Calculated properties

| crystal | symmetry | case | method | remark | electron band mass [mₑ] | observed |
|---|---|---|---|---|---|---|
| matlockite (PbFCl) | - | - | DFT (PBEsol) | - | 0.42 | - |
| Na2LiS3 | Amm2 | under biaxial strain of +1% in the (001) plane | DFT (PBEsol) | - | 0.34 | - |
| glaserite-type K1.5Na0.5SeO4 | P-3m1 | -1.5% strain applied along the [1-100] axis | DFT (r2SCAN) | - | 0.56 | - |
| ordered Sc0.25In0.5Ga0.25N | Cm | at a pressure of 7.5 GPa | DFT (PBEsol) | - | 0.16 | - |
| K2NiF4-type Ca2SiO4 | - | - | vdW-DF-cx | - | 0.62 | - |
| CaMg2Sb2 | P-3m1 | +1.2% strain applied along the [1-100] axis | GLLB-SC | doubtful: the result may have an error that comes from the set-up or the analysis | 0.32 | - |
| Li7TaO6 | R3 | - | DFT (r2SCAN) | doubtful | 2.67 | - |
| TaSbO5 | I4mm | at a pressure of 20 GPa | optB86b-vdW | - | 0.98 | - |
| KInP2O7 | C2 | - | DFT (PBEsol) | - | 0.60 | - |
| RbBiO2 | R-3m | - | PBE+D3(BJ) | - | 0.32 | - |
| fluorite-type SrCl2 | Fm-3m | -2% biaxial strain in the (001) plane | r2SCAN+D3(BJ)-ATM | doubtful | 0.71 | - |
| SnGeSiN4 | Pm | -1% strain applied along the [100] axis | DFT (PBEsol) | - | 0.28 | - |
| moganite (SiO2) | - | +2% strain applied along the [001] axis | mBJ | - | 0.57 | SiO2 (amorphous): electron mass 0.5 m_e (film, tunnelling effective mass, thermally grown thin oxide, Fowler-Nordheim tunnelling) |
| ScPb2TaO6 | Pmm2 | Pmm2 ordered phase, 67% dissimilar pairs | DFT (PBEsol) | - | 0.32 | - |
| beta-CrPO4 | Cmcm | under biaxial strain of +1.5% in the (001) plane | DFT (r2SCAN) | not the ground state | 1.30 | - |
| Se | P3121 | -0.75% biaxial strain in the (0001) plane | DFT-LDA | doubtful: the gap is so narrow that the bands may be inverted | 0.07 | - |
| HfWO5 | I4mm | - | DFT (r2SCAN) | - | 0.48 | - |
| In6PAs5 | Cm | - | DFT (r2SCAN) | doubtful: the gap is so narrow that the bands may be inverted | 0.02 | - |
| ordered Hf0.5Ti0.5O2 | Pmn2_1 | at a pressure of 20 GPa | DFT (PBE) | - | 1.43 | - |
| ordered Si0.5Ge2.5N4 | I-4 | - | DFT (PBE) | - | 0.24 | - |
| InGaAl4N6 | Cm | +1.6% biaxial strain in the (100) plane | DFT (PBEsol) | - | 0.24 | - |
| defect chalcopyrite ZnGa2S4 | - | (001) biaxial strain, ε_∥ = +2%, ε_⊥ = 0 | DFT (PBE) | - | 0.22 | - |
| TiSi2C3 | P3m1 | -2.25% biaxial strain in the (0001) plane | DFT-LDA | - | 1.17 | - |
| Cu3TaSe4 | P-43m | fixed Cu3TaS4 cell | DFT (PBE) | - | 1.06 | - |